Calculated properties

Formula; Space group; Case; measured; Functional; Remark; Result
H2SO4; C2/c; at 6 GPa; -; PET-OMAD-S+D3(BJ) (machine-learned potential); without LO-TO splitting; highest phonon wavenumber at q = 0 (without LO–TO splitting) 2542 cm-1
Zn2Cd4SeTe5; P3m1; -; -; r²SCAN50; -; computed smallest direct gap 3.662 eV
Y₄Fe₄B₃C; No. 107; -; -; LDA; doubtful: the result may owe much to the strain of another method's geometry; net magnetic moment μ 0.40 μB/atom
ordered Mg₀.₂₅Hg₀.₇₅Te; No. 215; -; -; HSE06; -; formation energy per atom -0.46 eV atom⁻¹
MgLaAl₂; No. 123; -; -; PBEsol; -; formation energy per atom -0.24 eV atom⁻¹
MgAlB₄; No. 191; periodic 1/1 multilayer; -; LDA; -; "D(E) averaged from about 0.4 eV below to about 0.4 eV above E_F 0.115 states/eV per atom; free-carrier plasma energy averaged over all directions 6.339 eV; intraband plasma energy for polarisation parallel to the basal plane 6.625 eV; Drude plasma energy ħω_p along the c axis 5.724 eV; direction-averaged resistivity scaling figure of merit (ρ_0λ) 14.23 10⁻¹⁶ Ω m²; ρ_0λ within the basal plane 13.38 10⁻¹⁶ Ω m²"
ordered AgGa₀.₅Al₀.₅O₂; No. 51; -; -; PBEsol; doubtful; "mean electronic dielectric constant ε_∞ 6.162; average lattice thermal conductivity at 300 K 21.79 W m⁻¹ K⁻¹; lattice thermal conductivity (κ_xx + κ_yy + κ_zz)/3 at 300 K with one isotope per element 22.11 W m⁻¹ K⁻¹; polarization-averaged long-wavelength refractive index 2.482"
NiPt₂Cu₂Ga; No. 10; -; -; HSEsol; -; computed band gap E_g 0.00 eV
Sc₄BSe₃; No. 65; -; -; MACE-MPA-0 (machine-learned potential); without LO-TO splitting; highest phonon wavenumber at q = 0 (without LO–TO splitting) 470 cm-1
bismuth tantalate; No. 13; -; BiTaO4 (phase not stated): static permittivity 43.5 (ceramic, microwave frequency); PBEsol; -; static dielectric constant κ 41.7
BaAs₂Sb; No. 12; -; -; r2SCAN; -; mean distance d_avg of the 3 nearest atoms from the Sb site 2.682 Å
CaYZn2Ga4; Amm2; -; -; AM05; -; computed band gap E_g 0.00 eV
NbPd₂Al; No. 123; -; -; PBEsol; -; room-temperature resistivity 14.9 μΩ cm
MgSc₂C; No. 166; in the unit cell of MgSc₂O; -; HSE12s; -; lowest ω_opt(Γ) (< 0 if imaginary) 122.1 cm-1
PbZn₃SSe₃; No. 8; -; -; PET-OMat-S (machine-learned potential); -; "Hill shear modulus 10.21 GPa; E_VRH 27.95 GPa; Poisson's ratio (Voigt–Reuss–Hill average) 0.369; isotropic aggregate V_P 3.011 km/s; transverse acoustic velocity v_T in polycrystalline form 1.370 km/s; elastic-constant Debye temperature T_D 155.9 K"
LiCaYF₆; No. 143; -; -; r2SCAN; doubtful; orientationally averaged effective hole mass (harmonic average) 1.879 m₀
La₃Zn₂Sn₂; No. 71; -; -; r2SCAN; -; volume per atom 28.7 Å³/atom
In₄Al₂AsSb₅; No. 156; -; -; HISS; -; computed band gap E_g 0.58 eV
ScGaAlN3; I4mm; at 5 GPa; -; HSE06; -; computed smallest direct gap 1.956 eV
Ti₂AuC; No. 166; -; -; WC; -; "D(E) averaged from about 0.2 eV below to about 0.2 eV above E_F 0.895 states/eV per atom; mean carrier speed at the Fermi energy 2.259 10⁵ m/s"
Mn₃Rh; No. 221; -; -; PET-OMat-S (machine-learned potential); without LO-TO splitting; highest phonon wavenumber at q = 0 (without LO–TO splitting) 252 cm-1
Sc₃RhGa₂; No. 123; -; -; PBEsol; doubtful: the k-mesh, or the interpolation on it, may be too coarse; room-temperature resistivity 32.1 μΩ cm
CoCuW₂P₄; No. 164; -; -; r2SCAN; -; formation energy per atom -0.36 eV atom⁻¹
W₂TiSi₂C₅; No. 160; uniaxial strain ∥ [0001]: +3%; -; HSE06; -; "D(E) averaged from about 0.2 eV below to about 0.2 eV above E_F 0.253 states/eV per atom; E_strain 11.72 meV/atom; stress along the uniaxial loading direction (positive for tension) 10.78 GPa"
ordered Cs₁.₅Rb₀.₅NaP; No. 156; -; -; r2SCAN; -; "orientationally averaged effective hole mass (harmonic average) 2.459 m₀; highest Γ-point phonon frequency of the simulation cell 173.3 cm-1; energy of mixing ΔE_mix (reference states: Rb₂NaP and Cs₂NaP, both in space group P63/mmc) 3.712 meV/atom"
Y₂AsTe; No. 160; -; -; SevenNet-0 (machine-learned potential); -; "C44 31.35 GPa; Poisson's ratio (Voigt–Reuss–Hill average) 0.311; isotropic aggregate V_P 4.113 km/s; transverse acoustic velocity v_T in polycrystalline form 2.154 km/s; elastic-constant Debye temperature T_D 238.0 K"
thallium hafnium bromide; No. 12; -; -; PBEsol; without LO-TO splitting; highest phonon wavenumber at q = 0 (without LO–TO splitting) 201 cm-1
Al₂Te₂S; No. 1; -; -; PBEsol; -; B_0 31 GPa
Fe₂IrZn; No. 123; -; -; PBEsol; -; net magnetic moment μ 1.47 μB/atom
ScZr₃; No. 123; -; -; PBEsol; -; lowest ω_opt(Γ) (< 0 if imaginary) 81.78 cm-1
NaTaAs₂; No. 122; -; -; HSE06; -; "D_calc 4.979 g/cm3; average nearest-neighbour interatomic distance 2.586 Å; lattice parameter a 6.589 Å; c 10.87 Å; mean distance d_avg of the 4 nearest atoms from the Na site 2.987 Å"
CaNi₂InZn₂; No. 164; -; -; MACE-MPA-0 (machine-learned potential); -; lowest ω_opt(Γ) (< 0 if imaginary) 82.18 cm-1